Calculated properties

crystal	symmetry	case	method	remark	result
gaseous PBr	-	name: phosphorus monobromide	G0W0@ωB97X-D3(BJ)//ωB97X-D3(BJ)	not checked against measurements	binding energy of occupied level 1 (counted from the highest, with levels of like energy grouped) 9.3 eV; binding energy of occupied level 2 (counted from the highest, with levels of like energy grouped) 11.6 eV; binding energy of occupied level 3 (counted from the highest, with levels of like energy grouped) 12.1 eV; binding energy of occupied level 4 (counted from the highest, with levels of like energy grouped) 12.5 eV; binding energy of occupied level 5 (counted from the highest, with levels of like energy grouped) 12.9 eV; binding energy of occupied level 6 (counted from the highest, with levels of like energy grouped) 17.4 eV
cubic S3SeZn4	P-43m, cubic	Si dopant on a S site, alloy with an ordered atomic arrangement	HSE06	-	distance from the Si atom to its nearest neighbour, Zn (charge -1) 2.34 Å; displacement of the Si atom from the lattice site (charge -1) 0.02 Å; distance from the Si atom to its nearest neighbour, Zn (charge -2) 2.29 Å; displacement of the Si atom from the lattice site (charge -2) 0.02 Å
reaction Ti(CH3CH(CH2)O)(CH3CH(CH3)O)* → Ti(CH3CH(CH3)O)* + CH3CH(CH2)O* on Si/Ti-terminated Ti5Si3(0001)	-	-	rev-vdW-DF2	this method puts whole depositions too far uphill; the program warned about an electronic state	reaction energy (each species adsorbed separately) 0.44 eV
amorphous multicomponent oxide with In, Ga and Zn cations in a mole ratio of 3:1:2	-	O atom (neighbours Zn at 1.94 Å (which has 4 O), In at 2.16 Å (6 O), In at 2.33 Å (6 O), In at 2.34 Å (5 O)), pristine, quenched model 7, 1 eV broadening, energies calibrated against the measured ZnO peak	LAK with a full core hole on r2SCAN geometries	such values missed their lab check; a learned potential made the glass	onset of the O K-edge absorption (where the cross-section reaches 0.25 Mb) 531.57 eV; centroid of the O K-edge absorption (over 528 to 548 eV) 538.03 eV; peak energy of the O K-edge absorption (1st of 2 peaks) 533.4 eV; peak energy of the O K-edge absorption (2nd of 2 peaks) 536.9 eV
Re at the (10-11)[1-210] symmetric tilt grain boundary in hcp Ru	-	most stable site, one solute atom per 0.66 nm²	r2SCAN	-	shortest Re-Ru distance from the solute 2.62 Å; Bader charge of the Re solute 0.33 e; Voronoi volume of the Re solute 14.1 Å³
rutile O2Ti	-	Co dopant on a Ti site, charge -1, spin 2, about D2h symmetry, nucleus: O with 2 Ti at 1.90 Å and 1 Co at 2.01 Å, 2.01 Å from the atom with the most spin, mean of 4 alike	HSE06	the ground state is unsure	net p spin on the atom (in its PAW sphere) 0.089 electrons
reactant-side complex in the gas-phase protolytic ligand exchange RuCl4 + (CH3)2NNH2 → Ru(CH3N(CH3)NH)Cl3 + HCl	-	in the singlet electronic state	ωB97X-D3(BJ)	-	Ru-Cl distance (bond that the reaction breaks) 2.19 Å; Ru-Cl Mayer bond order (bond that the reaction breaks) 1.03; H-N distance (bond that the reaction breaks) 1.02 Å; H-N Mayer bond order (bond that the reaction breaks) 0.98; Ru-N distance (bond that the reaction forms) 2.23 Å; Ru-N Mayer bond order (bond that the reaction forms) 0.46
S at the Ir(111)/TaN(0001) coincidence interface with N-terminated WC-type TaN	-	1 solute per 1.02 nm², 16:13 surface unit cell match, twist angle 13.9°, TaN strain 2.7% and 2.7%	r2SCAN	not checked against measurements; an idealized interface, with no sites tried inside the TaN; the fracture surfaces are metastable; the host has moments that may be an artifact	free-surface segregation energy from a substitutional site in bulk Ir (negative if bound) (solute on the Ir fracture surface) -4.98 eV
alpha-quartz O2Si	-	C–K defect pair (C_Si–K_i), charge 0, spin 1/2, about C1 symmetry, nucleus: C with 3 O at 1.31 to 1.38 Å and 1 K at 3.04 Å, part of the defect and with the most spin	HSE06	-	principal ¹³C hyperfine value (smallest in size) 409 MHz; principal ¹³C hyperfine value (middle in size) 409 MHz; principal ¹³C hyperfine value (largest in size) 619 MHz; core-polarization part of the isotropic ¹³C hyperfine coupling -70.3 MHz
zinc-blende AlAs	F-43m, cubic	O–Si defect pair (O_As–Si_Al), charge state 0, C_3v symmetry	PBEsol at r2SCAN's lattice	-	mean distance from O to 3 Al neighbours (for the defect's O, 64-site cell, one k-point) 1.895 Å; mean distance from Si to 3 As neighbours (for the defect's Si, 64-site cell, one k-point) 2.445 Å
w-InN	-	Zr dopant on an In site, charge +1, defect conc. 1E20 cm-3, w/o free-carrier scattering	r2SCAN + T-matrix and Boltzmann transport	this method missed its lab check on dopants that give free carriers; the defect's scattering is probably a little low	lattice thermal conductivity at 300 K (perpendicular to c) 81.1 W/(m K); lattice thermal conductivity at 300 K (along c) 87.4 W/(m K)
amorphous InGaZnO4 (cooled at 3 K/ps)	-	Zn atom (with a share of the trapped electrons; neighbours O at 1.98, 2.01 and 2.08 Å; nearest metal Ga at 2.50 Å; 1.42 Å from the defect) at an O vacancy with one H 2.4 Å away (charge -1; as H on metal; the missing O was bonded to 2 Ga and 1 Zn; the metals nearest to the vacant site are Zn at 1.4 Å, Ga at 1.4 Å, Ga at 2.0 Å, Zn at 3.4 Å and Zn at 3.7 Å)	LAK on r2SCAN geometries	such values missed their lab check; a learned potential made the glass; it may ionize in a larger cell; metals trap two of the electrons, and in HSE06 such forms are almost never as stable as charge +1	quadrupole coupling C_Q of ⁶⁷Zn -14.2 MHz; field-gradient asymmetry η 0.21
alpha-Al2O3	-	F–Zn defect pair (F_O–Zn_Al), charge +1, spin 1/2, about C1 symmetry, nucleus: O with 3 Al at 1.91 to 2.00 Å, with the most spin	HSE06	-	principal ¹⁷O hyperfine value (smallest in size) 61.9 MHz; principal ¹⁷O hyperfine value (middle in size) 62.0 MHz; principal ¹⁷O hyperfine value (largest in size) -271 MHz; core-polarization part of the isotropic ¹⁷O hyperfine coupling 93.7 MHz
cubic CSi	F-43m, cubic	phosphorus on the carbon sublattice at the C-core Lomer dislocation, Burgers vector 1/2⟨110⟩, line along ⟨110⟩, glide plane (001), core structure: 5/7 ring, one defect per 12.3 Å of line	HSE06 on r2SCAN geometries	the same calculation in r2SCAN missed its lab check in Si; the crystal between the cell's cores is strongly sheared	binding energy to the dislocation (positive if they attract, charge +1) 1.41 eV
Ge vacancy defect near the (001) Ge/GeO2 interface	-	Ge side of interface 2, 8.4 Å in, site bound to 4 Ge	HSE06	one site in one model; not converged with the cell's size; this method missed its lab check	transition level above valence band of amorphous GeO2 (-1/-2) 3.37 eV; transition level below conduction band of amorphous GeO2 (-1/-2) 1.82 eV; transition level above valence band of Ge (-2/-3) 0.64 eV; transition level below conduction band of Ge (-2/-3) 0.03 eV; transition level above valence band of amorphous GeO2 (-2/-3) 3.84 eV; transition level below conduction band of amorphous GeO2 (-2/-3) 1.35 eV
reaction Co(Me-amd)2* → Co(CH3NC(CH2)NCH3)(Me-amd)* + H* on Si-terminated CoSi2(111) precovered with 8.1 Cl per nm²	-	1.49 nm² cell, Me-amd: N,N'-dimethylacetamidinate	RPBE//rev-vdW-DF2	the surface itself rearranges; includes a transfer of charge that depends on the cell, and is probably overstated	activation barrier from the adsorbed reactant 3.23 eV
an extra Ru atom in amorphous As2Se3	-	charge +2, Fermi level at mid-gap, mean over cells' lowest sites	PBEsol on r2SCAN geometries	not checked against measurements; a learned potential made the glass; the guest binds to a flaw of the glass in some cells	solution energy (against bulk Ru) 0.42 eV; solution energy (against a free Ru atom) -7.35 eV
gaseous Co(EtCp)	-	name: (ethylcyclopentadienyl)cobalt	G0W0@ωB97X-D3(BJ)//ωB97X-D3(BJ)	not checked against measurements	binding energy of occupied level 13 (counted from the highest, with levels of like energy grouped) 12.9 eV; binding energy of occupied level 14 (counted from the highest, with levels of like energy grouped) 13.3 eV; binding energy of occupied level 15 (counted from the highest, with levels of like energy grouped) 13.3 eV; binding energy of occupied level 16 (counted from the highest, with levels of like energy grouped) 14.4 eV; binding energy of occupied level 17 (counted from the highest, with levels of like energy grouped) 15.2 eV; binding energy of occupied level 18 (counted from the highest, with levels of like energy grouped) 16.4 eV
bare monoclinic-phase ZrO2 (-111) substrate	-	surface Zr atom (bonded to 6 O, and to I of the adsorbate; 1.2 Å below the adsorbate-free surface's top heavy atom; one of 2 alike) beside intact adsorbed SiH2I2, adsorbed at a surface density of 0.75 × 10¹⁴ per cm²	HSE06 ΔSCF on r2SCAN+rVV10 geometries	its lab check passed, but had no case like this; partly dissociated, with a bond stretched by over 18%; its calibration, in a metal, may not carry over; at best metastable, as a reacted form is lower; less sure for a transition metal in a compound	core-level Zr 3d5/2 binding energy (from the vacuum level of the adsorbate-free surface, calibrated to one measured line) 186.86 eV
beta-Ga2O3	C2/m	Zn on Ga's site next to Zn on Ga's site, charge -1, spin 1/2, on the Ga site with 4 O at a mean 1.84 Å and the Ga site with 4 O at a mean 1.84 Å, about Cs symmetry, nucleus: Ga with 4 O at 1.83 to 1.87 Å, 3.55 Å from the atom with the most spin, mean of 2 alike	PBEsol on HSE06 geometries	-	quadrupole coupling eQVzz/h of ⁶⁹Ga 14.6 MHz; net spin on the atom (in its Voronoi cell) 0.000 electrons
α-quartz GeO2	-	Hf–vacancy defect pair (Hf_Ge–V_Ge), ground-state configuration in each charge state	DD-r2SCAN	depends on the cell's size; not checked against measurements	relaxation volume (charge -1, Fermi level at the valence band top) 1.1 Å³; relaxation volume (charge -1, Fermi level at the conduction band bottom) -6.4 Å³
gas-phase protolysis Nb((CH3)3CN)(N(CH3)2)3 + N2H4 → Nb((CH3)3CN)(N(CH3)2)2(NH2NH) + HN(CH3)2	-	-	r2SCAN-D4//ωB97X-D3(BJ)	the same calculation in ωB97M-V missed its lab check on transition metals' reaction enthalpies	reaction enthalpy at 298 K -22.6 kJ/mol
wurtzite GaN	-	Cd–Si defect pair (Cd_Ga–Si_Ga), charge 0, C1 symmetry, local vibrational mode: the 8th highest of 10 found about its light atoms, in a phonon gap	r2SCAN	the defect has a further local mode, which wasn't calculated	share of the mode's kinetic energy (on the defect's Si) 0.42; share of the mode's kinetic energy (on an N 1.73 Å from the defect's Si) 0.11; share of the mode's kinetic energy (on an N 1.78 Å from the defect's Si, the higher in share of 2 such) 0.08; share of the mode's kinetic energy (on a nearby Ga) 0.07; share of the mode's kinetic energy (on an N 1.79 Å from the defect's Si) 0.06; share of the mode's kinetic energy (on an N 1.78 Å from the defect's Si, the lower in share of 2 such) 0.05
V_O near the interfaces of SiO2 on polar-terminated Al0.25Ga0.75N	-	1.4 Å into the amorphous SiO2 from interface 1, the metal face, (0001), of Al0.25Ga0.75N against SiO2, at a site bonded to 1 Ga + 2 Si, Fermi level at the VBM of Al0.25Ga0.75N, against O2 molecules	HSE06	one site in one model; includes a wider rearrangement of the stack; not converged with the cell's size; not checked against measurements	formation energy (charge +2) -0.77 eV; formation energy (charge 0) 4.87 eV